DFT results

orthorhombic ScTi3N4 in Cmmm by PBEsol => intrinsic resistivity at 300 K 17.7 micro-ohm cm
orthorhombic Hf3MoZn2 in Cmmm by r2SCAN => intrinsic resistivity at 300 K 80.3 micro-ohm cm
trigonal Sc2MgZn3 in P-3m1 by r2SCAN => intrinsic resistivity at 300 K 32.5 micro-ohm cm
tetragonal Ti2NbBi in P4/mmm by PBEsol => intrinsic resistivity at 300 K 29.1 micro-ohm cm
hexagonal Li4MgGa in P6/mmm by r2SCAN => intrinsic resistivity at 300 K 16.7 micro-ohm cm
rhombohedral HfZr3N4 in R-3m by PBEsol => intrinsic resistivity at 300 K 12.3 micro-ohm cm
C15 LaMg2 in Fd-3m by r2SCAN => intrinsic resistivity at 300 K 54.0 micro-ohm cm
monoclinic LaCdGa in C2/m by PBEsol => intrinsic resistivity at 300 K 64.9 micro-ohm cm
triclinic Ag3ZnIn in P-1 by r2SCAN => intrinsic resistivity at 300 K 9.0 micro-ohm cm
CoPd3Bi8 in P2/m by r2SCAN => intrinsic resistivity at 300 K 26.5 micro-ohm cm
tetragonal Ta4CoAs in I422 by r2SCAN => intrinsic resistivity at 300 K 88.7 micro-ohm cm
V2ZnC MAX phase by r2SCAN => intrinsic resistivity at 300 K 57.0 micro-ohm cm
rhombohedral Hf2Nb2C3 in R-3m by r2SCAN => intrinsic resistivity at 300 K 20.0 micro-ohm cm
hexagonal Ni7B3 in P6_3mc by r2SCAN => intrinsic resistivity at 300 K 32.5 micro-ohm cm
NbMo3 in Fm-3m by PBEsol => intrinsic resistivity at 300 K 5.6 micro-ohm cm
cubic Ho6ScSe8 in Fm-3m by r2SCAN => intrinsic resistivity at 300 K 35.7 micro-ohm cm